First-principles data

Calculations on the gas-phase reaction AlH2(Me-amd) → AlH + HMe-amd (HMe-amd: N,N'-dimethylacetamidine, Me-amd: N,N'-dimethylacetamidinate) with r2SCAN+rVV10//PBE0-D3(BJ) (remark: the same calculation in ωB97M-V missed its lab check on main-group barriers; the saddle lies below the separated products; a bond opens before this saddle, over an unknown barrier) yield a one-step enthalpy of activation, 298 K of 252.0 kJ mol⁻¹.
Calculations on the reaction cyclo[CH(SiH2)CHCHCHCH]* → cyclo[CH(SiH)CHCHCHCH]* + H* on Si-terminated C54-TiSi2(111) with harmonic transition-state theory on RPBE//rev-vdW-DF2 yield a log10 of the forward rate constant in s⁻¹ at 200 °C of 10.6, a log10 of the forward rate constant in s⁻¹ at 300 °C of 11.0, a log10 of the forward rate constant in s⁻¹ at 400 °C of 11.3 and a log10(k$_{rev}$/s⁻¹) at 300 °C, per site at unit coverages of 8.6.
With r2SCAN ΔSCF on r2SCAN+rVV10 geometries, we obtain for an In atom (bonded to N and 2 C) of gaseous (bis(trimethylsilyl)amido)diethylindium (InEt2(hmds)) (free molecule) (remark: its lab check passed, but lacked some of these elements; its calibration, in a metal, may not carry over) an In 3d5/2 binding energy (referenced to the vacuum level, calibrated to one measured line) of 450.26 eV.
Calculations on an O atom (bonded to 1 Si at 1.65 Å and 2 In at 2.14 to 2.17 Å; 0.4 Å into the amorphous SiO2 from the interface) in a stack of atomistic model 2 of the all-amorphous SiO$_{2}$-on-InGaZnO$_{4}$ stack with HSE06 ΔSCF (remark: atoms' shifts narrowly missed their lab check; one small model of the interface; includes this model's interface dipole) yield a ΔE$_{B}$(O 1s) referenced to the average line position inside the a-InGaZnO$_{4}$ layer of 1.64 eV.
Calculations on the gas-phase reaction Y(NHMe)3 → YH(NHMe)2 + HN=CH2 with PBE0-D3(BJ) (remark: not checked against measurements) yield a ΔH(298 K) of reaction of 214.8 kJ mol⁻¹ and an entropy of reaction, ΔS$_{rxn}$ (T = 298 K, P = 1 bar) of 153 J/(mol K).
Calculations on antipolar orthorhombic (Pbca) ZrO2 with Y on 6.25% of the cation sites and compensating vacancies on 1.56% of the O sites (clamped to the polar phase's (111) plane at -1% biaxial strain, in its own lowest orientation, one quasi-random Zr30Y2O63 cell) with r2SCAN+rVV10 (remark: not checked against measurements) yield a relative energy with respect to the ferroelectric Pca2_1 film of -9.8 meV per formula unit.
Calculations on a Zn atom (neighbours O at 1.89, 1.90, 1.95 and 2.34 Å; nearest metal Zn at 3.05 Å; 4.89 Å from the defect) at an O vacancy (charge +1; the missing O was bonded to 2 Ga and 2 Zn; nearest metals Zn at 1.9 Å, Ga at 2.0 Å, Ga at 2.5 Å, Zn at 2.6 Å and Zn at 3.1 Å) in a-Ga-Zn-O (cation ratio Ga:Zn = 1:1) with HSE06 on r2SCAN geometries (remark: not checked against measurements; a learned potential made the glass; the isotropic part lacks core polarization; this form is never the stable one in HSE06) yield a zinc-67 isotropic hyperfine constant of 12.3 MHz, a principal ⁶⁷Zn hyperfine coupling constant of smallest magnitude of 11.7 MHz, a principal value of A(⁶⁷Zn) with the second-largest magnitude of 11.9 MHz and a ⁶⁷Zn hyperfine coupling A$_{zz}$ (largest-magnitude principal value) of 13.4 MHz.
With HSE06-D3(BJ)//r2SCAN+rVV10, we obtain for the etch step (*Ge)SiF3 + *Ge-F → *Ge + *Ge + SiF4(g) (SiF4 leaving, with a neighbour's F; once the site has reacted with 2 F2; Ge in place of two of the site's Si neighbours) on Si(100)-(2×1), with one F on each dimer atom (1.18 nm² cell) (remark: r2SCAN+rVV10 missed its lab check on barriers) an activation barrier of 0.62 eV and an E$_{a}$,rev (from the adsorbed products) of 1.19 eV.